DFT results

Si(100)-(2×1), with one F on each dimer atom, etch step (*Si)2(*SiF)GeF + HF(g) → (*Si)2GeF2 + *SiHF (HF breaking the Ge-Si dimer bond; Ge in place of the reacting Si atom), 1.18 nm² cell | rev-vdW-DF2//r²SCAN+rVV10 (remark: r2SCAN+rVV10 missed its lab check on barriers) | intrinsic barrier from the adsorbed state: 1.47 eV | E$_{TS}$ relative to the separated reactants: 1.09 eV | reverse activation energy: 1.72 eV
amorphous SiO2 with 4.1 F per nm², etch step (*O)SiF3 + CF4(g) → *OCF3 + SiF4(g) (CF4 breaking the last Si-O back bond; once the site has reacted with 1 HF), at the Si that starts bonded to F at 1.56, F at 1.57, F at 1.57 and O at 1.61 Å, whose 1.61 Å bond breaks, 1.45 nm² cell | HSE06-D3(BJ)//r²SCAN+rVV10 with a ωB97M-V cluster correction (remark: r2SCAN+rVV10 missed its lab check on barriers; one patch of a glass that a learned potential made; one site of one small amorphous model; the surface is metastable, as it has a lower form) | ΔE‡ relative to the adsorbed reactants: 3.20 eV | E$_{TS}$ (relative to separated reactants): 3.07 eV | reverse activation barrier with respect to the adsorbed final state: 3.28 eV | maximum energy increase from any state to any later state along the reaction path, counting desorption: 3.20 eV